First-principles data

1. monoclinic MoO₈N₂ in #14: HSE06 optical dielectric constant 2.83, refr. index 1.68, birefringence 0.140, optical reflectivity at photon energies below Eg 0.065, electronic polarisability 13.1 Å³ per formula unit
2. orthorhombic ZrY₂S₅ in #62: r²SCAN optical dielectric constant 8.19, ionic dielectric constant 10.1, refr. index 2.86, birefringence 0.069, optical reflectivity at photon energies below Eg 0.232, electronic polarisability 27.5 Å³ per formula unit
3. rhombohedral Ti₇Ca₂O₁₆ in #148: r²SCAN optical dielectric constant 6.17, ionic dielectric constant 56.8, refr. index 2.48, birefringence 0.070, optical reflectivity at photon energies below Eg 0.181, electronic polarisability 39.3 Å³ per formula unit
4. SiTe2 in Ibam: r²SCAN and r²SCAN+rVV10 optical dielectric constant 7.57, ionic dielectric constant 1.32, refr. index 2.75, birefringence 0.690, optical reflectivity at photon energies below Eg 0.218, electronic polarisability 17.0 Å³ per formula unit